At the SCAN level, the Au_Ni defect (16-fold site) in C15b HfNi5 (1 in 20) (remark: doubtful: it includes the strain energy of another functional's geometry) shows a substitution energy of -0.9 eV.
At the MACE-MPA-0 (machine-learned potential) level, the Sn_Ti defect in HfTiCO [R3m, no. 160] (1 in 7) shows a substitution energy of 4.4 eV.
At the PBE+D3(BJ) level, the As_S defect (next to 1 Cd and 3 Mg) in ordered Mg0.5Cd0.5S [R3m, no. 160] (1 in 14) (remark: doubtful: it includes the strain energy of another functional's geometry) shows a substitution energy of 3.5 eV.
At the AM05 level, the P_C defect in TaNbC [P3m1, no. 156] (1 in 9) (remark: doubtful: it includes the strain energy of another functional's geometry) shows a substitution energy of 1.4 eV.
According to DFT-PBE, the Sb_Mg defect (site 3 of 3) in CdMg5Te6 [C2, no. 5] (1 in 15) (remark: doubtful: it includes the strain energy of another functional's geometry) has a substitution energy of 2.2 eV.
According to PET-OMAD-S (machine-learned potential), the Mo_Re defect in hcp rhenium (1 in 36) has a substitution energy of 0.4 eV.
According to AM05, the P_C defect (site 5 of 5) in Hf2Si3C5 [P3m1, no. 156] (1 in 15) (remark: doubtful: it includes the strain energy of another functional's geometry) has a substitution energy of 0.0 eV.
According to vdW-DF-cx, the Br_S defect in molybdenite (molybdenum(IV) sulfide) [P63/mmc, no. 194] (under +0.75% of biaxial strain in the (0001) plane, 1 in 16) (remark: doubtful: it includes the strain energy of another functional's geometry) has a substitution energy of 1.5 eV.
According to DFT-PBE, Mg substituting for Al in LiAlS2 [R3m] (1 in 7) (remark: doubtful: it includes the strain energy of another functional's geometry) has a substitution energy of 0.2 eV.
At the DFT-PBEsol level, Pb substituting for Zr in HfZrN2 [R-3m] (1 in 7) shows a substitution energy of 6.9 eV.
At the DFT-PBEsol level, the Sn_In defect (site 1 of 2) in ordered In0.4Ga0.4Al0.2As [Cm, no. 8] (1 in 6) shows a substitution energy of 0.7 eV.
At the PET-MAD-S 1.6 (machine-learned potential) level, the As_Ge defect (site 2 of 2) in Si4CGe3 [Amm2, no. 38] (1 in 12) shows a substitution energy of -0.2 eV.
According to DFT-r2SCAN, the N_O defect in PdCoO2 delafossite (1 in 14) (remark: doubtful: it includes the strain energy of another functional's geometry) has a substitution energy of 2.7 eV.
At the PBE+D3 level, the Sn_Al defect in InAlTe3 [R-3, no. 148] (1 in 6) (remark: doubtful: it includes the strain energy of another functional's geometry) shows a substitution energy of 0.9 eV.
According to revTPSS, the Br_Se defect (site 1 of 2) in ordered MoS0.5SeTe0.5 [P3m1, no. 156] (1 in 8) (remark: doubtful: it includes the strain energy of another functional's geometry) has a substitution energy of 1.0 eV.
According to DFT-PBE, the Se_As defect (next to 4 Ga) in Ga2AlPAs2 [P3m1, no. 156] (1 in 8) (remark: doubtful) has a substitution energy of 0.3 eV.
At the DFT (LDA) level, Zr substituting for Sc in ScAlN2 [R-3m] (under +2% of biaxial strain in the (0001) plane ({111} on the underlying cubic axes), 1 in 8) shows a substitution energy of 0.2 eV.
At the SevenNet-0 (machine-learned potential) level, the Au_Cd defect in defect chalcopyrite CdAl2Te4 (1 in 5) shows a substitution energy of 0.7 eV.
According to DFT-r2SCAN, the P_C defect in Si3CGe2 [I-4m2, no. 119] (1 in 5) (remark: doubtful: it includes the strain energy of another functional's geometry) has a substitution energy of -2.1 eV.
According to DFT-r2SCAN, Ge substituting for As in ThCr2Si2-type BaRu2As2 [I4/mmm] (1 in 10) (remark: doubtful: it includes the strain energy of another functional's geometry) has a substitution energy of 0.8 eV.
According to DFT-PBE, In substituting for Al in wurtzite AlN [P63mc] (1 in 18) (remark: doubtful: it includes the strain energy of another functional's geometry) has a substitution energy of 3.6 eV.
At the DFT-r2SCAN level, the W_Nb defect in NbMoCN [P3m1, no. 156] (1 in 9) (remark: doubtful: it includes the strain energy of another functional's geometry) shows a substitution energy of 0.7 eV.
According to DFT-PBEsol, the Cd_Al defect in ordered ScIn0.5Al0.5O3 [R3, no. 146] (1 in 4) has a substitution energy of 6.8 eV.
At the PW91 level, Cd substituting for In (site 1 of 3) in In3AlO6 [R3] (1 in 12) (remark: doubtful: it includes the strain energy of another functional's geometry) shows a substitution energy of 2.6 eV.